BEEF-vdW predicts that triclinic Nb₄Li₁₂PO₁₃ [P1] (remark: doubtful) has a largest spin moment on one atom of 0.000 μB.
PBEsol+U predicts that trigonal Pu₂O₂S [P3̄m1] has a largest spin moment on one atom of 5.070 μB.
DFT (r2SCAN) gives the (001) surface of SrRuPb2O6 [P21/c] (4.1 Å film) a largest spin moment on one atom of 0.000 μB.
DFT-LDA gives MnB2SnO6 [R-3] a largest spin moment on one atom of 4.458 μB.
sX-LDA predicts that a thin film exposing the (112̄0) face of CrMgRbBr₆ (around 10 angstroms thick, outermost bromine swapped out for iodine) has a largest spin moment on one atom of 3.400 μB.
HISS gives a Ga atom occupying a Ca lattice site in scheelite-type MoCaO₄ (1 of 4 replaced) (remark: doubtful: differences from other cells or methods may come from unequal k-meshes, smearings or other settings) a largest spin moment on one atom of 0.191 μB.
DFT (PBEsol) predicts that monoclinic RbH₄VO₂F₄ [C2/c] has a largest spin moment on one atom of 1.585 μB.
DFT (r2SCAN) predicts that cubic Ni₃NbSe₄ [P4̄3m] has a largest spin moment on one atom of 0.810 μB.
r²SCAN+D3(BJ) predicts that monoclinic PtVSSe₃ [Cm] has a largest spin moment on one atom of 1.245 μB.
N12 predicts that monoclinic NbVO₄ (110) [C2/m] (3.7-Å-thick slab) has a largest spin moment on one atom of 1.764 μB.
sX-LDA gives tetragonal NiMgN [P4/mmm] a largest spin moment on one atom of 0.984 μB.
HISS gives the (100) surface of TiVO4 [Pmma] (7.6 Å film) a largest spin moment on one atom of 0.901 μB.
HSE12 gives a (100) film of EuTiO3Cl (about 9 Å thick, with S for the outermost O) a largest spin moment on one atom of 5.988 μB.
DFT (r2SCAN) predicts that the (100) surface of CeCuOTe [P4/nmm] (4.0 Å film) has a largest spin moment on one atom of 0.931 μB.
DFT-LDA gives orthorhombic CrSc₂SbO₈ [Cmmm] a largest spin moment on one atom of 1.046 μB.
PBEsol+U gives tetragonal PrSF [P4/nmm] a largest spin moment on one atom of 1.916 μB.
DFT (PBEsol) predicts that orthorhombic IrCs₂OCl₅ (001) [Cmcm] (17.3-Å-thick slab) has a largest spin moment on one atom of 0.784 μB.
BEEF-vdW predicts that rhombohedral NiLa₂Ba₂Te₂O₁₂ [R3̄] has a largest spin moment on one atom of 1.573 μB.
r²SCAN+D3(BJ) predicts that the (001) surface of Ca2RhF8 [C2/m] (4.2 Å film) has a largest spin moment on one atom of 0.632 μB.
DFT (r2SCAN) predicts that Mn3Al9Si [P63/mmc] (remark: doubtful: the moment doesn't fit the electron count, so bands are partly filled on this k-mesh) has a largest spin moment on one atom of 1.975 μB.
DFT (r2SCAN) predicts that hexagonal Gd₂O₃ [P3̄m1] has a largest spin moment on one atom of 6.837 μB.
HSEsol gives cubic CrMo₂W [F4̄3m] (remark: doubtful) a largest spin moment on one atom of 0.002 μB.
DFT (r2SCAN) gives tetragonal UOTe [P4/nmm] a largest spin moment on one atom of 2.066 μB. When it is measured, the ordered moment is 2 μB (PbFCl type, for U).
DFT (PBEsol) predicts that orthorhombic ZnGdCsTe₃ [Cmcm] has a largest spin moment on one atom of 6.934 μB.
hybrid DFT (HSE06) gives triclinic NiMnBa₂As₂N [P1] (remark: doubtful) a largest spin moment on one atom of 3.781 μB.
HISS gives tetragonal ULaAs₂ [P4/mmm] (remark: doubtful: the cells may be in different spin or electronic states, so their differences needn't come from the stated change) a largest spin moment on one atom of 1.942 μB.
DFT (PBEsol) predicts that cubic TbBa₂SbO₆ [Fm3̄m] has a largest spin moment on one atom of 5.787 μB.
DFT (PBEsol) predicts that hexagonal NpI₃ [P6₃/m] (remark: not the ground state) has a largest spin moment on one atom of 3.868 μB.
HISS gives the (100) surface of KH2NiPO5 [Pmn21] (11.0 Å film) a largest spin moment on one atom of 1.786 μB.
r²SCAN+rVV10 predicts that a Zn atom occupying a Cu lattice site in CuAu-ordered AlCuSe₂ (1 of 8 replaced) has a largest spin moment on one atom of 0.064 μB.
DFT (r2SCAN) gives the (010) surface of Mn2Ag2AlS6 [C2/m] (10.1 Å film) a largest spin moment on one atom of 3.582 μB.
DFT (r2SCAN) predicts that NaCeSe2 [R-3m] has a largest spin moment on one atom of 0.998 μB.